First-principles data

Calculations on gold diffusion by exchange with a vacancy in cobalt disilicide [No. 225] (substitutional on the Si site, paired with V_Si) with DFT-r2SCAN (remark: not checked against measurements; activation energies built on it missed their lab check) yield a migration barrier in all three dimensions of 1.54 eV and a highest transition-state energy among the impurity hops, referenced to the ground-state impurity–vacancy complex of 1.54 eV.
With DFT-HSE06, we obtain for vacancy-assisted diffusion of substitutional chlorine on oxygen sites in monoclinic zirconia [No. 14] (path: the lowest for long-range travel within one plane, charge +1) (remark: not checked against measurements) a migration barrier of 2.60 eV.